compound; case; functional; remark; O 1s BE shift (initial state only) vs. mean O BE of the defect-free film [eV]; initial-state oxygen 1s core-electron binding energy minus that of the same atom without the defect [eV]
amorphous In-Ga oxide (In:Ga = 1:1); "O atom (bonded to 2 In and 1 Ga; 3.41 Å from the defect) at an O vacancy with one H 3.3 Å away (charge -1; as H on metal; the missing O was bonded to 1 In and 2 Ga; the metals nearest to the vacant site are In at 1.5 Å, Ga at 1.7 Å, Ga at 2.7 Å, Ga at 3.5 Å and In at 3.7 Å)"; r2SCAN; "not checked against measurements; a learned potential made the glass; metals trap two of the electrons, and in HSE06 such forms are almost never as stable as charge +1; without the cell's charged background, about 0.2 eV higher per unit of positive charge; with the core hole its sign may differ"; -0.42; 0.13
amorphous indium gallium oxide with an atomic In:Ga ratio of 1:2; "O atom (bonded to 1 In and 2 Ga; 2.42 Å from the defect) at an O vacancy with one H 4.3 Å away (charge +1; as H on metal; the missing O was bonded to 1 In and 2 Ga; the metals nearest to the vacant site are Ga at 1.9 Å, In at 2.0 Å, Ga at 2.3 Å, In at 2.9 Å and Ga at 3.5 Å)"; r2SCAN; "not checked against measurements; a learned potential made the glass; without the cell's charged background, about 0.2 eV higher per unit of positive charge; with the core hole its sign may differ"; 0.34; -0.01
a-In–Ga–Zn–O with cation ratio In:Ga:Zn = 1:4:1; "O atom (bonded to 3 Ga and 1 Zn; to 3 Ga and 2 Zn without the defect; 3.64 Å from the defect) at an O vacancy holding one H (charge -1; as H on metal; the missing O was bonded to 1 In, 2 Ga and 1 Zn; nearest metals Ga at 1.7 Å, Zn at 2.1 Å, In at 2.3 Å, Ga at 2.6 Å and Ga at 3.4 Å)"; r2SCAN; "not checked against measurements; a learned potential made the glass; metals trap two of the electrons, and in HSE06 such forms are almost never as stable as charge +1; includes a lasting rearrangement of the glass; without the cell's charged background, about 0.2 eV higher per unit of positive charge; with the core hole its sign may differ"; -0.15; 0.20
amorphous gallium zinc oxide with an atomic Ga:Zn ratio of 2:1; "O atom (bonded to 1 Ga and 2 Zn; to 1 Ga and 3 Zn without the defect; 2.90 Å from the defect) at an O vacancy holding two H (charge 0; as two H on metals; the missing O was bonded to 2 Ga and 1 Zn; nearest metals Ga at 1.7 Å, Zn at 1.8 Å, Ga at 2.1 Å, Ga at 3.0 Å and Ga at 3.3 Å)"; r2SCAN; "not checked against measurements; a learned potential made the glass; with the core hole its sign may differ"; -0.29; -0.18
amorphous Ga2O3; "O atom (bonded to 3 Ga; 2.76 Å from the defect) at interstitial H (charge -1; as H on metal; nearest metals Ga at 1.6 Å, Ga at 1.9 Å, Ga at 2.9 Å, Ga at 3.0 Å and Ga at 3.4 Å)"; r2SCAN; "not checked against measurements; a learned potential made the glass; usually not the lowest form at this charge; includes a lasting rearrangement of the glass; without the cell's charged background, about 0.2 eV higher per unit of positive charge; with the core hole its sign may differ"; -0.16; -0.15
a-In–Ga–Zn–O with cation ratio In:Ga:Zn = 1:3:2; "O atom (bonded to 2 Ga and 1 Zn; 3.37 Å from the defect) at interstitial H (charge +1; as a hydroxyl; nearest metals Zn at 2.3 Å, In at 2.6 Å, Ga at 2.8 Å, Zn at 2.9 Å and Ga at 2.9 Å)"; r2SCAN; "not checked against measurements; a learned potential made the glass; includes a lasting rearrangement of the glass; without the cell's charged background, about 0.2 eV higher per unit of positive charge; with the core hole its sign may differ"; -0.48; -0.16
amorphous indium gallium oxide with an atomic In:Ga ratio of 1:5; "O atom (bonded to 2 In and 2 Ga; 3.31 Å from the defect) at an O vacancy (charge 0; the missing O was bonded to 1 In and 2 Ga; nearest metals Ga at 1.5 Å, In at 1.8 Å, Ga at 2.3 Å, Ga at 3.2 Å and Ga at 3.4 Å)"; r2SCAN; "not checked against measurements; a learned potential made the glass; with the core hole its sign may differ"; -0.15; 0.14
a-In–Ga–Zn–O with cation ratio In:Ga:Zn = 1:1:4; "O atom (bonded to 1 In, 1 Ga and 2 Zn; 3.19 Å from the defect) at interstitial H (charge +1; as a hydroxyl; nearest metals Zn at 2.4 Å, Zn at 2.5 Å, Zn at 2.5 Å, Zn at 2.7 Å and In at 3.2 Å)"; r2SCAN; "not checked against measurements; a learned potential made the glass; without the cell's charged background, about 0.2 eV higher per unit of positive charge; with the core hole its sign may differ"; 0.33; 0.13
amorphous In-Ga-Zn oxide (In:Ga:Zn = 1:1:2); "O atom (bonded to 2 In and 2 Zn; 2.61 Å from the defect) at an O vacancy holding one H (charge +1; as H on metal; the missing O was bonded to 1 In and 2 Zn; nearest metals Zn at 1.9 Å, Zn at 1.9 Å, In at 2.8 Å, Ga at 3.2 Å and Ga at 3.4 Å)"; r2SCAN; "not checked against measurements; a learned potential made the glass; without the cell's charged background, about 0.2 eV higher per unit of positive charge; with the core hole its sign may differ"; -0.19; -0.01
amorphous indium gallium oxide with an atomic In:Ga ratio of 3:1; "O atom (bonded to 3 In and 1 Ga; to 2 In and 1 Ga without the defect; 3.43 Å from the defect) at interstitial H (charge -1; as a hydroxyl; nearest metals In at 2.6 Å, In at 2.6 Å, In at 3.0 Å, In at 3.0 Å and Ga at 3.2 Å)"; r2SCAN; "not checked against measurements; a learned potential made the glass; it may ionize in a larger cell; metals trap two of the electrons, and in HSE06 such forms are almost never as stable as charge +1; includes a lasting rearrangement of the glass; without the cell's charged background, about 0.2 eV higher per unit of positive charge; with the core hole its sign may differ"; 0.62; 0.42
amorphous gallium zinc oxide with an atomic Ga:Zn ratio of 5:1; "O atom (bonded to 3 Ga; 3.00 Å from the defect) at an O vacancy (charge 0; the missing O was bonded to 3 Ga; nearest metals Ga at 1.5 Å, Ga at 1.6 Å, Ga at 2.1 Å, Ga at 3.6 Å and Ga at 3.7 Å)"; r2SCAN; "not checked against measurements; a learned potential made the glass; with the core hole its sign may differ"; -0.14; -0.09
amorphous indium zinc oxide with an atomic In:Zn ratio of 1:2; "O atom (neighbours Zn at 1.95 Å (which has 4 O), Zn at 1.99 Å (3 O), In at 2.11 Å (5 O), In at 2.34 Å (6 O); 2.7 Å from the defect) at an O vacancy holding two H (charge 0; as two H on metals; the missing O was bonded to 1 In and 3 Zn; nearest metals Zn at 1.9 Å, Zn at 2.0 Å, In at 2.1 Å, Zn at 2.7 Å and Zn at 2.9 Å)"; r2SCAN; "not checked against measurements; a learned potential made the glass; with the core hole its sign may differ"; 0.63; 0.53
amorphous In-Ga-Zn oxide (In:Ga:Zn = 2:1:2); "O atom (bonded to 1 In and 3 Zn; 3.30 Å from the defect) at interstitial H (charge -1; as a hydroxyl; nearest metals Zn at 2.6 Å, In at 2.6 Å, In at 2.9 Å, In at 2.9 Å and In at 3.0 Å)"; r2SCAN; "not checked against measurements; a learned potential made the glass; it may ionize in a larger cell; metals trap two of the electrons, and in HSE06 such forms are almost never as stable as charge +1; without the cell's charged background, about 0.2 eV higher per unit of positive charge; with the core hole its sign may differ"; 0.02; 0.02
a-In–Ga–Zn–O with cation ratio In:Ga:Zn = 3:1:2; "O atom (bonded to 3 In and 1 Zn; 2.59 Å from the defect) at an O vacancy holding two H (charge 0; as two H on metals; the missing O was bonded to 1 In and 2 Zn; nearest metals Zn at 2.0 Å, In at 2.0 Å, Zn at 2.3 Å, In at 3.2 Å and Ga at 3.5 Å)"; r2SCAN; "not checked against measurements; a learned potential made the glass; with the core hole its sign may differ"; -0.18; -0.01
amorphous indium gallium oxide with an atomic In:Ga ratio of 2:1; "O atom (bonded to 3 In and 1 Ga; 3.97 Å from the defect) at an O vacancy holding two H (charge 0; as two H on metals; the missing O was bonded to 2 In and 1 Ga; nearest metals Ga at 1.9 Å, In at 2.0 Å, In at 2.1 Å, In at 3.4 Å and In at 3.8 Å)"; r2SCAN; "not checked against measurements; a learned potential made the glass; the structure isn't a minimum in HSE06; includes a lasting rearrangement of the glass; with the core hole its sign may differ"; 0.31; 0.11
a-In–Ga–Zn–O with cation ratio In:Ga:Zn = 3:1:1; "O atom (bonded to 3 In and 1 Zn; 2.57 Å from the defect) at an O vacancy holding two H (charge 0; as two H on metals; the missing O was bonded to 4 In; nearest metals In at 2.1 Å, In at 2.2 Å, In at 2.4 Å, In at 2.6 Å and In at 3.8 Å)"; r2SCAN; "not checked against measurements; a learned potential made the glass; the structure isn't a minimum in HSE06; with the core hole its sign may differ"; -0.23; -0.08
amorphous In-Ga-Zn oxide (In:Ga:Zn = 2:3:1); "O atom (bonded to 1 In, 1 Ga and 1 Zn; to 1 In and 2 Ga without the defect; 3.79 Å from the defect) at an O vacancy (charge 0; the missing O was bonded to 2 Ga and 1 Zn; nearest metals Ga at 0.9 Å, Ga at 2.0 Å, Zn at 2.2 Å, Zn at 2.9 Å and Ga at 3.2 Å)"; r2SCAN; "not checked against measurements; a learned potential made the glass; includes a lasting rearrangement of the glass; with the core hole its sign may differ"; -0.63; -0.63
amorphous indium zinc oxide with an atomic In:Zn ratio of 5:1; "O atom (bonded to 3 In; 2.59 Å from the defect) at an O vacancy (charge +2; the missing O was bonded to 4 In; nearest metals In at 2.2 Å, In at 2.2 Å, In at 2.4 Å, In at 2.4 Å and In at 3.0 Å)"; r2SCAN; "not checked against measurements; a learned potential made the glass; without the cell's charged background, about 0.2 eV higher per unit of positive charge; with the core hole its sign may differ"; -0.41; 0.38
amorphous In-Ga-Zn oxide (In:Ga:Zn = 1:3:6); "O atom (bonded to 1 Ga and 3 Zn; 3.04 Å from the defect) at an O vacancy holding two H (charge +2; as one H on metal and a hydroxyl; the missing O was bonded to 4 Zn; nearest metals Zn at 1.8 Å, Zn at 2.1 Å, Zn at 2.7 Å, Zn at 2.9 Å and Ga at 3.5 Å)"; r2SCAN; "not checked against measurements; a learned potential made the glass; without the cell's charged background, about 0.2 eV higher per unit of positive charge; with the core hole its sign may differ"; -0.24; 0.20
a-In–Ga–Zn–O with cation ratio In:Ga:Zn = 5:1:3; "O atom (bonded to 1 In, 1 Ga and 1 Zn; 2.73 Å from the defect) at interstitial H (charge -1; as a hydroxyl; nearest metals Ga at 2.3 Å, Zn at 2.4 Å, In at 2.7 Å, Zn at 2.8 Å and In at 2.9 Å)"; r2SCAN; "not checked against measurements; a learned potential made the glass; it may ionize in a larger cell; metals trap two of the electrons, and in HSE06 such forms are almost never as stable as charge +1; includes a lasting rearrangement of the glass; without the cell's charged background, about 0.2 eV higher per unit of positive charge; with the core hole its sign may differ"; -0.17; 0.51
a-In–Ga–Zn–O with cation ratio In:Ga:Zn = 4:1:1; "O atom (bonded to 2 In and 2 Ga; 2.66 Å from the defect) at interstitial H (charge -1; as a hydroxyl; nearest metals Zn at 2.4 Å, In at 2.6 Å, In at 2.7 Å, In at 3.0 Å and In at 3.3 Å)"; r2SCAN; "not checked against measurements; a learned potential made the glass; metals trap two of the electrons, and in HSE06 such forms are almost never as stable as charge +1; includes a lasting rearrangement of the glass; without the cell's charged background, about 0.2 eV higher per unit of positive charge; with the core hole its sign may differ"; -0.13; -0.06
amorphous gallium zinc oxide with an atomic Ga:Zn ratio of 1:5; "O atom (bonded to 4 Zn; to 3 Zn without the defect; 3.35 Å from the defect) at interstitial H (charge -1; as a hydroxyl; nearest metals Zn at 2.4 Å, Zn at 2.5 Å, Zn at 2.5 Å, Zn at 2.8 Å and Zn at 3.1 Å)"; r2SCAN; "not checked against measurements; a learned potential made the glass; it may ionize in a larger cell; metals trap two of the electrons, and in HSE06 such forms are almost never as stable as charge +1; without the cell's charged background, about 0.2 eV higher per unit of positive charge; with the core hole its sign may differ"; -0.50; -0.01
amorphous In-Zn oxide (In:Zn = 2:1); "O atom (bonded to 4 In; 3.78 Å from the defect) (the higher in shift of 2 such) at interstitial H (charge -1; as a hydroxyl; nearest metals In at 2.4 Å, In at 2.7 Å, In at 2.7 Å, In at 2.8 Å and Zn at 2.8 Å)"; r2SCAN; "not checked against measurements; a learned potential made the glass; the structure isn't a minimum in HSE06; it may ionize in a larger cell; metals trap two of the electrons, and in HSE06 such forms are almost never as stable as charge +1; without the cell's charged background, about 0.2 eV higher per unit of positive charge; with the core hole its sign may differ"; 0.15; -0.11
a-In–Ga–Zn–O with cation ratio In:Ga:Zn = 1:2:1; "O atom (bonded to 2 Ga and 1 Zn; 3.07 Å from the defect) at interstitial H (charge -1; as a hydroxyl; nearest metals Zn at 2.5 Å, Ga at 2.5 Å, Ga at 2.6 Å, Zn at 2.9 Å and Ga at 3.1 Å)"; r2SCAN; "not checked against measurements; a learned potential made the glass; it may ionize in a larger cell; metals trap two of the electrons, and in HSE06 such forms are almost never as stable as charge +1; includes a lasting rearrangement of the glass; without the cell's charged background, about 0.2 eV higher per unit of positive charge; with the core hole its sign may differ"; 0.11; -0.60
amorphous In-Zn oxide (In:Zn = 1:3); "O atom (bonded to 1 In and 3 Zn; 2.86 Å from the defect) at an O vacancy holding one H (charge +1; as H on metal; the missing O was bonded to 1 In and 3 Zn; nearest metals Zn at 1.8 Å, In at 2.1 Å, Zn at 2.5 Å, Zn at 2.6 Å and Zn at 2.9 Å)"; r2SCAN; "not checked against measurements; a learned potential made the glass; without the cell's charged background, about 0.2 eV higher per unit of positive charge; with the core hole its sign may differ"; -0.04; 0.20
amorphous In2O3; "O atom (bonded to 4 In; 3.61 Å from the defect) at interstitial H (charge -1; as H on metal; nearest metals In at 1.7 Å, In at 3.1 Å, In at 3.1 Å, In at 3.2 Å and In at 3.5 Å)"; r2SCAN; "not checked against measurements; a learned potential made the glass; usually not the lowest form at this charge; includes a lasting rearrangement of the glass; without the cell's charged background, about 0.2 eV higher per unit of positive charge; with the core hole its sign may differ"; 0.24; -0.04
amorphous Ga-Zn oxide (Ga:Zn = 1:2); "O atom (bonded to 2 Ga and 1 Zn; 3.73 Å from the defect) at interstitial H (charge +1; as a hydroxyl; nearest metals Ga at 2.3 Å, Zn at 2.4 Å, Ga at 2.4 Å, Ga at 2.6 Å and Zn at 2.7 Å)"; r2SCAN; "not checked against measurements; a learned potential made the glass; without the cell's charged background, about 0.2 eV higher per unit of positive charge; with the core hole its sign may differ"; 0.26; 0.22
amorphous In-Ga-Zn oxide (In:Ga:Zn = 10:1:1); "O atom (bonded to 2 In and 1 Zn; to 3 In and 1 Zn without the defect; 3.35 Å from the defect) at interstitial H (charge -1; as a hydroxyl; nearest metals Ga at 2.4 Å, In at 2.6 Å, In at 2.7 Å, In at 2.7 Å and In at 3.2 Å)"; r2SCAN; "not checked against measurements; a learned potential made the glass; metals trap two of the electrons, and in HSE06 such forms are almost never as stable as charge +1; includes a lasting rearrangement of the glass; without the cell's charged background, about 0.2 eV higher per unit of positive charge; with the core hole its sign may differ"; -0.18; 0.08
a-In–Ga–Zn–O with cation ratio In:Ga:Zn = 4:2:3; "O atom (bonded to 1 Ga and 2 Zn; 3.63 Å from the defect) at an O vacancy (charge 0; the missing O was bonded to 2 In and 2 Zn; nearest metals Zn at 1.8 Å, In at 1.9 Å, Zn at 2.1 Å, In at 2.4 Å and Ga at 3.4 Å)"; r2SCAN; "not checked against measurements; a learned potential made the glass; with the core hole its sign may differ"; -0.36; 0.15
amorphous Ga-Zn oxide (Ga:Zn = 1:1); "O atom (bonded to 1 Ga and 3 Zn; 2.51 Å from the defect) at an O vacancy with one H 2.2 Å away (charge -1; as H on metal; the missing O was bonded to 2 Ga and 2 Zn; the metals nearest to the vacant site are Ga at 1.4 Å, Ga at 1.6 Å, Zn at 2.1 Å, Zn at 2.6 Å and Zn at 2.7 Å)"; r2SCAN; "not checked against measurements; a learned potential made the glass; metals trap two of the electrons; without the cell's charged background, about 0.2 eV higher per unit of positive charge; with the core hole its sign may differ"; 0.39; -0.41
a-In–Ga–Zn–O with cation ratio In:Ga:Zn = 2:1:3; "O atom (bonded to 2 In, 1 Ga and 1 Zn; to 1 In, 1 Ga and 1 Zn without the defect; 2.82 Å from the defect) at interstitial H (charge -1; as a hydroxyl; nearest metals Zn at 2.3 Å, Zn at 2.3 Å, Zn at 2.5 Å, Zn at 2.6 Å and Zn at 2.8 Å)"; r2SCAN; "not checked against measurements; a learned potential made the glass; metals trap two of the electrons, and in HSE06 such forms are almost never as stable as charge +1; includes a lasting rearrangement of the glass; without the cell's charged background, about 0.2 eV higher per unit of positive charge; with the core hole its sign may differ"; -0.11; -0.17